First-principles data

When the reaction Hf(NMe2)4 → Hf(NMe2)3* + NMe2* (dissociative adsorption) on pristine Ir(111) surface (1.02 nm² cell) is calculated with RPBE//r2SCAN+rVV10 (remark: not checked against measurements), the adsorption energy of the reactant before it reacts (negative values mean binding) is -0.07 eV, the overall reaction energy, from the separated reactants to the product is 0.67 eV and the best-site reaction energy, separated reactants to product (best of the sites found) is 0.54 eV. When polar orthorhombic (Pca21) Hf0.5Zr0.5O2 with Sb on 6.25% of the cation sites and compensating vacancies on 1.56% of the O sites (stress-free, one quasi-random Hf15Zr15Sb2O63 cell, uniform polarization reversal through the tetragonal structure) is calculated with PBEsol (remark: the same calculation in r2SCAN+rVV10 missed its lab check; the tetragonal structure is distorted; real films switch at far lower fields), the forward-switching intrinsic Ec, from the steepest gradient of the energy–polarization path is 18.7 MV/cm and the homogeneous-switching coercive field from the path's steepest slope, backward is 6.6 MV/cm. When an N atom (bonded to 2 C and Zr; N-C 1.45 Å, N-Zr 2.12 Å) of intact adsorbed Zr(NMe2)4 on bare RuAl (110) substrate (coverage 1.00 per nm²) is calculated with RPBE ΔSCF on r2SCAN+rVV10 geometries (remark: its lab check passed, but had no case like this; the hole is probably overscreened in this small cell; a charge-transfer final state, so the main line may lie higher), the N 1s XPS peak position on a Fermi-referenced binding-energy scale calibrated with one measured line is 397.72 eV. When the reaction Ru(chd)(CO)3 → RuC8H7O2* + H* + CO* (in which further bonds part too; Ru(chd)(CO)3 = tricarbonyl(1,3-cyclohexadiene)ruthenium) on pristine Cu(111) (0.88 nm² cell, gas at 10 Pa) is calculated with transition-state theory on rev-vdW-DF2//r2SCAN+rVV10 (remark: this method missed its lab check on sticking probabilities; a lower, reacted state exists; assumes that the H is carried off; other bonds change too; with estimated vibrations), the log10(net TOF / s⁻¹) at 150 °C, without competing reactions is -7.0, the log10(net TOF / s⁻¹) at 250 °C, without competing reactions is -5.7, the log10(net TOF / s⁻¹) at 350 °C, without competing reactions is -4.8 and the log10(net TOF / s⁻¹) at 450 °C, without competing reactions is -4.1. When Mo(110) with adsorbed BCl3 and no other surface species or termination layer (coverage 0.89 per nm², intact) is calculated with r2SCAN+rVV10 (remark: at best metastable, as a reacted form is lower in r2SCAN+rVV10), the surface preparation energy (distortion to the adsorption geometry) is 0.16 eV, the adsorbate contribution to the deformation energy is 1.93 eV, the interaction energy between the deformed adsorbate and the deformed surface is -4.47 eV, the nonlocal dispersion contribution to the adsorption energy is -0.50 eV, the adsorption ΔZPE is -0.01 eV and the highest harmonic ν̃ of the adsorbate is 588 1/cm. We ran CCSD(T)//ωB97X-D3(BJ) on the gas-phase dissociative ionization e⁻ + SiMe2(nBu) → SiMe2⁺ + nBu + 2 e⁻ (remark: not checked against measurements) and found that its thermochemical onset at 0 K is 10.37 eV. We ran r2SCAN on a (31-44) twin boundary in TaN with the WC structure (remark: not checked against measurements; a lower structure may exist) and found that its W_sep (to plain, relaxed crystal faces) is 3.32 J/m^2. When one Cr atom on free-standing graphene with a divacancy whose 4 rim atoms are each terminated by one H is calculated with rev-vdW-DF2 on r2SCAN+rVV10 geometries (remark: the same calculation in r2SCAN+rVV10 missed its lab check; a lower state that displaces an atom of the sheet isn't counted), the binding strength at the deepest site, measured from the isolated atom (positive if bound) is 1.20 eV and the energy relative to an adatom on the pristine sheet at its deepest site is -0.79 eV. We ran harmonic transition-state theory on rev-vdW-DF2 on the reaction C2H5* → CH3* + CH2* on Rh(111) (remark: this method missed its lab check on barriers) and found that its log10 of the forward rate constant in s⁻¹ at 200 °C is 3.4, its log10 of the forward rate constant in s⁻¹ at 300 °C is 5.0, its log10 of the forward rate constant in s⁻¹ at 400 °C is 6.2 and its log10 of the reverse reaction rate per site in s⁻¹ at unit coverages and 300 °C is 4.5. We ran PBEsol ΔSCF on r2SCAN+rVV10 geometries on an N atom (in C4H12N2Sn; bonded to 2 C and Sn, and to W of the surface) of reacted Sn(NMe2)4 (split into C4H12N2Sn (on W) and 2 × C2H6N (on W)) on bare W(110) surface (coverage 0.88 per nm²) (remark: its lab check passed, but had no case like this; other products may be lower) and found that its N 1s XPS peak position on a Fermi-referenced binding-energy scale calibrated with one measured line is 398.68 eV. When gaseous InF3 (name: indium trifluoride) is calculated with B2GP-PLYP-D3(BJ)//ωB97X-D3(BJ) (remark: not checked against measurements), the vertical IE is 14.12 eV, the adiabatic ionisation energy is 13.15 eV, the EA (vertical) is 1.47 eV, the adiabatic electron affinity is 2.50 eV and the anion vertical electron detachment energy (VEDE) is 3.59 eV. We ran HSE06-D3//r2SCAN+rVV10 on Ru(EtCp)2 adsorbed on Si0.5Ge0.5(100)-(2×1), with one H on each dimer atom (coverage 0.82 per nm², intact) (remark: not checked against measurements; one random arrangement of the alloy) and found that its ΔE_ads (negative means binding) is -0.79 eV. We ran r2SCAN on an O atom (bonded to 1 In, 1 Ga and 2 Zn; 2.96 Å from the defect) at interstitial H (charge -1; as H on metal; nearest metals Zn at 1.6 Å, In at 2.1 Å, Zn at 2.6 Å, Zn at 2.7 Å and Zn at 3.1 Å) in non-crystalline In–Ga–Zn oxide with [In]:[Ga]:[Zn] = 3:1:2 (remark: not checked against measurements; a learned potential made the glass; usually not the lowest form at this charge; without the cell's charged background, about 0.2 eV higher per unit of positive charge; with the core hole its sign may differ) and found that its initial-state O 1s binding energy relative to the average for oxygen in the defect-free film is -0.05 eV and its initial-state ΔBE(O 1s) vs. the same atom without the defect is 0.11 eV. When wurtzite-type AlN substituted with magnesium on 6.25% of the cation sites and compensating nitrogen vacancies on 2.08% of the nitrogen sites (stress-free, one quasi-random Al45Mg3N47 cell) is calculated with r2SCAN (remark: the same calculation in r2SCAN+rVV10 missed its lab check), the in-plane optical dielectric constant (perpendicular to c) is 4.25 and the extraordinary component of the high-frequency dielectric tensor, E ∥ c is 4.47. When a Ga atom (bonded to 4 O; 3.46 Å from the defect) at an O vacancy (charge +2; the missing O was bonded to 2 In and 1 Ga; nearest metals In at 2.3 Å, Ga at 2.4 Å, In at 2.4 Å, In at 2.7 Å and Ga at 3.5 Å) in non-crystalline In–Ga–Zn oxide with [In]:[Ga]:[Zn] = 2:1:1 is calculated with r2SCAN (remark: not checked against measurements; a learned potential made the glass; includes a lasting rearrangement of the glass; without the cell's charged background, about 0.2 eV higher per unit of positive charge; with the core hole its sign may differ), the initial-state Ga 1s binding energy relative to the average for gallium in the defect-free film is 0.29 eV and the initial-state ΔBE(Ga 1s) vs. the same atom without the defect is 0.16 eV. We ran HSE06 on r2SCAN geometries on an O atom (bonded to 3 In; to 4 In without the defect; 2.80 Å from the defect) at an O vacancy (charge +2; the missing O was bonded to 2 In, 1 Ga and 1 Zn; nearest metals Ga at 2.1 Å, In at 2.4 Å, In at 2.5 Å, Zn at 2.7 Å and In at 3.0 Å) in amorphous In-Ga-Zn oxide (In:Ga:Zn = 4:2:3) (remark: such values missed their lab check; a learned potential made the glass) and found that its oxygen-17 quadrupolar coupling C_Q is 5.13 MHz. We ran PBEsol on r2SCAN geometries on Al interstitial in a-ZnSnO3 (Fermi level at mid-gap) (remark: not checked against measurements; a learned potential made the glass) and found that its preferred charge state is 3 e. When the gas-phase dissociation SiMe(NHMe)⁺ → SiMe⁺ + NHMe is calculated with ωB97M-V//ωB97X-D3(BJ) (remark: not checked against measurements), the dissociation energy D_0 is 3.36 eV. We ran PBEsol ΔSCF on r2SCAN+rVV10 geometries on a surface N atom (bonded to 2 H and Si, and to Ti of the adsorbate; level with the adsorbate-free surface's top heavy atom) beside intact adsorbed TiF4 on β-Si3N4 (0001) facet functionalized with NH2 at 6.0/nm² and NH at 6.0/nm² (coverage 0.67 per nm²) (remark: its lab check passed, but had no case like this) and found that its nitrogen 1s ionisation energy referred to the adsorbate-free surface's vacuum level after calibration against a single measured line is 403.16 eV and its N 1s core-level shift with respect to the substrate line is 2.60 eV. When a Ga atom (neighbours O at 1.84, 1.84, 1.87 and 1.89 Å; nearest metal Ga at 3.11 Å; 2.43 Å from the defect) at interstitial H (charge 0; as unbonded H; nearest metals Ga at 2.4 Å, Ga at 2.4 Å, Ga at 2.5 Å, Ga at 2.7 Å and Ga at 3.0 Å) in amorphous Ga2O3 is calculated with r2SCAN (remark: a learned potential made the glass; this form is never the stable one in HSE06), the s-channel spin population in the atom's projector augmented-wave sphere is -0.003 electrons, the p spin population ρp inside the atom's PAW sphere is -0.003 electrons and the nd↑ − nd↓ in the atom's PAW sphere is 0.003 electrons. We ran rev-vdW-DF2//r2SCAN+rVV10 on the reaction tBuCOOH → O2CtBu* + H* (by O-H scission; tBuCOOH = pivalic acid) on a-Al2O3 (7.2 OH/nm²) (1.11 nm² cell) (remark: r2SCAN+rVV10 missed its lab check on barriers; includes a surface proton's move; one patch of a glass that a learned potential made; the slab has a lower form) and found that its barrier height measured from the adsorbed state is 0.32 eV. When Al3Sc (L12, Cu3Au structure type), Σ5 (210)[001] symmetric tilt GB, Ta on Al site (one solute atom per 1.12 nm²) is calculated with PBEsol (remark: not checked against measurements), the ΔW_sep per solute atom (Rice-Wang), solute at the most stable site of either fracture surface, negative for embrittlement is 0.30 eV. When a free pair of neutral carbon and tin atoms (lowest electronic state found) is calculated with scalar-relativistic r2SCAN, the highest occupied molecular orbital (HOMO) energy at r = 1 Å is -7.49 eV, the highest occupied molecular orbital (HOMO) energy at r = 1.1 Å is -7.39 eV, the highest occupied molecular orbital (HOMO) energy at r = 1.2 Å is -7.18 eV, the highest occupied molecular orbital (HOMO) energy at r = 1.3 Å is -6.92 eV, the highest occupied molecular orbital (HOMO) energy at r = 1.4 Å is -6.65 eV and the highest occupied molecular orbital (HOMO) energy at r = 1.5 Å is -6.40 eV. We ran r2SCAN-D4//ωB97X-D3(BJ) on the appearance of Cl⁺ from gaseous TaCl4(OCH2CF3) under electron impact (co-products: TaCl3(OCH2CF3) + 2 e⁻) (remark: not checked against measurements) and found that its thermochemical onset at 0 K is 17.03 eV. When P42/nmc-phase Hf0.5Zr0.5O2 whose cation sites are 3.12% Mg and whose O sites are 1.56% vacant, the vacancies compensating the dopant (clamped to the polar phase's (001) plane at -2% biaxial strain, in its own lowest orientation, one quasi-random Zr16Hf15MgO63 cell) is calculated with HSE06 on r2SCAN+rVV10 geometries (remark: not checked against measurements), the calculated bandgap (counting any defect levels) is 5.70 eV. We ran r2SCAN+rVV10 on rev-vdW-DF2 geometries on an ordered monolayer of the phosphonic acid C6H7O3P (R-PO(OH)2 → RPO3H* + H*, R = phenyl, H* on a surface anion) on clean monoclinic ZrO2(-111) (remark: not checked against measurements; a small difference, which magnifies errors; at one density or more, protons moved, so the layer isn't quite the equation's product) and found that its energy change per molecule added on taking the packing density from 2.25 to 4.51 per nm² (negative if energy is released) is -2.2 eV. When a vacancy on the Si sublattice of 4H-carborundum (4H polytype, quasi-cubic (k) Si site, charge +2, no free-carrier scattering, averaged over directions) is calculated with HSE06 (partly with r2SCAN force constants) + T-matrix and Boltzmann transport (remark: the same calculation in r2SCAN missed its lab check on dopants that give free carriers; the defect's scattering is probably a little low; the change in the bonds probably reaches beyond the atoms calculated; rough, as its electronic state depends on the k-points; a lower structure may have been missed; this charge state may not be the stable one), the lattice thermal conductivity at 300 K for a defect concentration of 1 × 10¹⁷ cm⁻³ is 469 W m⁻¹ K⁻¹, the lattice thermal conductivity at 300 K for a defect concentration of 1 × 10¹⁸ cm⁻³ is 447 W m⁻¹ K⁻¹, the 300 K lattice thermal conductivity at a defect density of 1E19 cm-3 is 326 W m⁻¹ K⁻¹ and the κL at 300 K with 1 × 10²⁰ defects/cm³ is 140 W m⁻¹ K⁻¹. When the reaction Cl* + MoO2Cl2 → MoO2Cl3* (bound by one of its O in the place of that Cl) on 2×1-reconstructed Si(100) with both atoms of each dimer terminated by one Cl apiece (1.18 nm² cell, gas at 10 Pa) is calculated with transition-state theory on rev-vdW-DF2//r2SCAN+rVV10 (remark: this method missed its lab check on sticking probabilities; with estimated vibrations), the log10 k_fwd (k_fwd in s⁻¹, adsorbed reactant) at 250 °C is 6.1. When CH2NH2 adsorbed on the Ni/Si-terminated NiSi(111) surface is calculated with optB88-vdW//rev-vdW-DF2 (remark: the same calculation in rev-vdW-DF2 missed its lab check), the formation energy relative to CH4(g), NH3(g) and H2(g) is -0.06 eV. We ran r2SCAN on Cu2ZrIn in Fm-3m, No. 225 (r2SCAN structure) and found that its specific Sharvin conductance, (001) plane is 0.534 ×10¹⁵ S/m², its specific Sharvin conductance, (110) plane is 0.566 ×10¹⁵ S/m² and its specific Sharvin conductance, (111) plane is 0.603 ×10¹⁵ S/m². We ran harmonic transition-state theory on r2SCAN+rVV10//rev-vdW-DF2 on CH(a) → C(a) + H(a) over the Al/Ir-terminated IrAl(110) facet (remark: the same calculation in rev-vdW-DF2 missed its lab check on barriers; the surface itself rearranges) and found that its log10 of the forward rate constant in s⁻¹ at 200 °C is -1.9, its log10 of the forward rate constant in s⁻¹ at 300 °C is 0.6, its log10 of the forward rate constant in s⁻¹ at 400 °C is 2.5 and its log10 of the reverse reaction rate per site in s⁻¹ at unit coverages and 300 °C is 2.5. We ran ωB97X-D3(BJ) on the reactant-side complex (gas-phase ligand exchange, RuF5 + AlCl3 → RuClF4 + AlCl2F) (quartet) (remark: spin-contaminated) and found that its Al–F distance (bond formed in the reaction) is 1.76 Å and its aluminum-fluorine bond order from Mayer analysis for the bond that the reaction forms is 0.69.